First-principles data

the gas-phase reaction Ga(vinyl)3 → Ga(vinyl)2 + vinyl by PBE0-D3(BJ) → length of the Ga-C bond to the dissociating ligand before dissociation 1.943 Å, Σ(Wiberg-Mayer bond orders) to the leaving ligand 0.89, relaxed force constant of the breaking bond 248 N/m, total Bader charge of the departing ligand in the reactant complex -0.45 e, D$_e$ to unrelaxed fragments 383 kJ/mol
gas-phase reaction Ga(C5Me5) → Ga + C5Me5 by PBE0-D3(BJ) → length of the Ga-C bond to the dissociating ligand before dissociation 2.383 Å, Σ(Wiberg-Mayer bond orders) to the leaving ligand 1.29, total Bader charge of the departing ligand in the reactant complex -0.46 e, D$_e$ to unrelaxed fragments 354 kJ/mol
gas-phase reaction GaH3(C2H4) → GaH3 + C2H4 by PBE0-D3(BJ) (remark: a ligand is only loosely held) → length of the Ga-C bond to the dissociating ligand before dissociation 2.576 Å, Σ(Wiberg-Mayer bond orders) to the leaving ligand 0.35, total Bader charge of the departing ligand in the reactant complex 0.07 e, D$_e$ to unrelaxed fragments 54 kJ/mol
gas-phase reaction Ga(CH2SiMe3)Cl2 → GaCl2 + CH2SiMe3 by PBE0-D3(BJ) → length of the Ga-C bond to the dissociating ligand before dissociation 1.921 Å, Σ(Wiberg-Mayer bond orders) to the leaving ligand 0.91, relaxed force constant of the breaking bond 252 N/m, total Bader charge of the departing ligand in the reactant complex -0.28 e, D$_e$ to unrelaxed fragments 359 kJ/mol
gas-phase reaction GaCl2(dmp) → GaCl2 + dmp, dmp: 3-dimethylaminopropyl by PBE0-D3(BJ) → length of the Ga-C bond to the dissociating ligand before dissociation 1.966 Å, length of the Ga-N bond to the dissociating ligand before dissociation 2.122 Å, Σ(Wiberg-Mayer bond orders) to the leaving ligand 1.23, total Bader charge of the departing ligand in the reactant complex -0.24 e, D$_e$ to unrelaxed fragments 456 kJ/mol
gas-phase reaction GaH2Me → GaH2 + Me by PBE0-D3(BJ) → length of the Ga-C bond to the dissociating ligand before dissociation 1.954 Å, Σ(Wiberg-Mayer bond orders) to the leaving ligand 0.92, relaxed force constant of the breaking bond 236 N/m, total Bader charge of the departing ligand in the reactant complex -0.41 e, D$_e$ to unrelaxed fragments 360 kJ/mol
the gas-phase reaction GaH2(iPr) → GaH2 + iPr by PBE0-D3(BJ) → length of the Ga-C bond to the dissociating ligand before dissociation 1.974 Å, Σ(Wiberg-Mayer bond orders) to the leaving ligand 0.87, relaxed force constant of the breaking bond 217 N/m, total Bader charge of the departing ligand in the reactant complex -0.39 e, D$_e$ to unrelaxed fragments 315 kJ/mol